First-principles data

* BaLa2H7 (space group I4/mmm): DFT (r2SCAN) net spin moment 0.00 Bohr magnetons per atom